Simulation summary

Compound & Symmetry & Case & Functional & Remark & Result & measured \\
\hline
rock-salt lithium chloride & Fm-3m, #225 & neutral interstitial H (H$_\text{i}$), 32-atom host supercell, Li-rich regime & PBEsol & - & E$_{form}$ 2.69 eV & - \\
ordered W$_{0.75}$Mo$_{0.25}$Si$_{2}$ & Cmmm, #65 & - & PW91 & - & electronic DOS in a window of about ±0.4 eV centered on the Fermi energy 0.130 states/eV per atom & - \\
Heusler GeLiPd$_{2}$ & Fm-3m, #225 & (110) face, 10.6 Å thick layer & r2SCAN+rVV10 & doubtful: it includes the strain energy of another functional's geometry & surface energy γ 1.13 J/m² & - \\
L10 AuCu & P4/mmm, #123 & (110) face, 16.0 Å thick layer & EAM (force field) & - & surface energy γ 1.34 J/m² & - \\
C15 ZrZn2 & Fd-3m & neutral Zr vacancy, 24-atom cell & r²SCAN & - & avg. 1NN radial relaxation around the defect (+ outward, − inward) -0.021 Å; displacement d$_{max}$ of the most displaced host atom 0.227 Å & - \\
B$_{3}$Ca$_{4}$LiN$_{6}$ & Im-3m, #229 & - & PET-OMat-S (machine-learned potential) & - & formation energy -1.21 eV atom⁻¹ & - \\
half-Heusler NiSbSc & F-43m, #216 & (110) face, 4.3 Å thick layer & r²SCAN & - & IP 3.90 eV & - \\
Al$_{4}$TaTi & Amm2, #38 & (010) face, 5.8 Å thick layer & PBE & - & electronic DOS in a window of about ±0.2 eV centered on the Fermi energy 0.622 states/eV per atom & - \\
PbSnO2 & P4/nmm & sheet, 4 layers & optB86b-vdW & - & IP 4.92 eV & - \\
hexagonal iron telluride & - & (10-10) face, 3.6 Å thick layer & CHGNet 0.3.0 (machine-learned potential) & - & surface energy γ 0.41 J/m² & - \\
As$_{2}$CdRbY & Cmc2$_{1}$, #36 & (010) face, 22.5 Å thick layer & PBEsol & - & ⟨d$_{NN}$⟩ 2.838 Å; film thickness t from the outermost nuclear positions 21.18 Å; shortest interatomic distance 2.616 Å & - \\
rock-salt nickel oxide & - & (001) face, 6.1 Å thick layer & PBEsol & doubtful & ⟨d$_{NN}$⟩ 2.000 Å; film thickness t from the outermost nuclear positions 4.159 Å; shortest interatomic distance 1.948 Å & - \\
ordered NiAs$_{0.5}$Sb$_{0.5}$ & P-6m2, #187 & (11-20) face, 5.6 Å thick layer & PBEsol & - & WF 4.73 eV & - \\
monoclinic sodium hydroxide & - & (010) face, 5.1 Å thick layer & HSE06@PBE & - & IP 5.65 eV & - \\
delafossite CoO$_{2}$Pd & - & - & PBEsol & - & formation energy -0.93 eV atom⁻¹ & - \\
As$_{2}$CaCd$_{2}$ & P-3m1, #164 & neutral Ca vacancy (V$_\text{Ca}$), 30-atom cell, chemical potentials of the pure elements & PET-OMat-S (machine-learned potential) & - & E$_{form}$ 3.79 eV & - \\
Zr & - & (0001) film, about 13 Å thick & PBE & - & electronic DOS in a window of about ±0.2 eV centered on the Fermi energy 1.247 states/eV per atom & - \\
BaMg$_{2}$N$_{2}$ & P2/m, #10 & (110) face, 5.4 Å thick layer & PBE & - & surface energy γ -0.01 J/m² & - \\
silver & R-3m, #166 & (0001) face, 4.7 Å thick layer & SCC-DFTB (tight binding) & - & surface energy γ 1.04 J/m² & Ag (Fm-3m): mean surface energy = 1.1 J/m² (at the melting point) \\
L12 Fe3Ga & Pm-3m & (111) surface, 8.3 Å film & WC & doubtful: it includes the strain energy of another functional's geometry & surface energy γ 2.17 J/m² & - \\
ordered Sn$_{0.5}$Si$_{0.5}$ & Pmma, #51 & (100) face, 10.5 Å slab, dangling bonds saturated with H & HSE06 & - & conduction band minimum below the vacuum level 3.39 eV & - \\
In4GaAlSb6 & Pm & neutral Sb-on-In antisite (site 4 of 4), 24-atom cell, from the pure elements & PET-OMat-S+D3(BJ) (machine-learned potential) & - & E$_{form}$ 1.20 eV & - \\
ordered BiSbSe$_{1.5}$Te$_{1.5}$ & Cm, #8 & freestanding sheet, 2L & PBEsol & doubtful & IP 5.40 eV & - \\
cubic strontium titanate & Pm-3m, #221 & La atom occupying a Sr lattice site (La$_\text{Sr}$), 25% La-doped & PBE & - & unit-cell edge length a 3.944 Å; average bond length at the dopant site (12 nearest neighbors) 2.754 Å; ΔV$_{atom}$/V$_{atom}$ 0.422 % & - \\
C & Fmmm & sheet, 1 layer & LDA & doubtful: it includes the strain energy of another functional's geometry & cleaving energy 0.14 J/m² & - \\
Mg5ZnO6 & P2/m & Sb substituting for Zn, 1 in 4 & WC & - & calculated largest E$_{g}$ near the Fermi energy 2.260 eV; calculated energy gap between occupied and unoccupied states 0.000 eV & - \\
O$_{2}$SrZr & R3m, #160 & (11-20) face, 5.5 Å thick layer & PBEsol & - & surface energy γ 0.52 J/m² & - \\
thortveitite-type indium germanate & - & (110) face, 16.0 Å thick layer & PBE & - & conduction band minimum below the vacuum level 5.88 eV & - \\
Co$_{2}$Fe & P-3m1, #164 & (0001) face, 18.2 Å thick layer & PBEsol & - & surface energy γ 2.59 J/m² & - \\
ordered W$_{0.5}$Mo$_{0.5}$Te$_{2}$ & Pm, #6 & freestanding sheet, 2L & PBE+D3(BJ) & - & cleaving energy 0.59 J/m² & - \\
aluminum arsenide & - & (110) face, 8.0 Å thick layer & r²SCAN & - & calculated bandgap energy 1.52 eV & bulk AlAs (F-43m): band gap = 2.16 eV (approximate) \\
Nb2W3 & C2/m & (110) surface, 12.8 Å film & SevenNet-0 (machine-learned potential) & - & surface energy γ 3.28 J/m² & - \\